Calculated properties

Calculations on gaseous GeCl2(NMe3) (name: dichloro(trimethylamine)germanium) with ωB97X-D3(BJ) yield a zero-point energy of 3.456 eV.
With ωB97X-D3(BJ), we obtain for gaseous SiH2(nBu)⁻ (singlet, anion of: butyldihydridosilicon) a zero-point energy of 3.708 eV.
Calculations on gaseous Ir(C2H4)(CO) (name: carbonyl(ethylene)iridium) with ωB97X-D3(BJ) yield a zero-point energy of 1.677 eV.
With ωB97X-D3(BJ), we obtain for gaseous SiCl3(OH)⁺ (doublet, cation of: trichloro(hydroxy)silane) a zero-point energy of 0.529 eV, a lowest harmonic wavenumber of 112 cm-1 and a highest harmonic wavenumber of 3874 cm-1.
With ωB97X-D3(BJ), we obtain for gaseous InMe2(AsH3)⁺ (singlet, cation of: (arsine)dimethylindium) a zero-point energy of 2.631 eV.
Calculations on gaseous TaOCl2⁻ (singlet, anion of: dichlorooxotantalum) with ωB97X-D3(BJ) yield a zero-point energy of 0.129 eV.
With ωB97X-D3(BJ), we obtain for gaseous Ge(O)H2⁺ (doublet, cation of: dihydridooxogermanium) (remark: the ion is at best metastable) a zero-point energy of 0.452 eV.
Calculations on gaseous GeN (name: germanium mononitride) with ωB97X-D3(BJ) yield a zero-point energy of 0.057 eV and a harmonic wavenumber of 917 cm-1.
Calculations on gaseous SiMe3(NCO)⁺ (doublet, cation of: (isocyanato)trimethylsilane) with ωB97X-D3(BJ) yield a zero-point energy of 3.341 eV.
Calculations on gaseous TiF2(NMe2) (name: (dimethylamido)difluorotitanium) with ωB97X-D3(BJ) yield a zero-point energy of 2.351 eV.
Calculations on gaseous SnH(NH2)3 (name: triamidohydridotin) with ωB97X-D3(BJ) yield a zero-point energy of 2.268 eV.
With ωB97X-D3(BJ), we obtain for gaseous InFCl⁻ (singlet, anion of: chlorofluoroindium) a zero-point energy of 0.049 eV.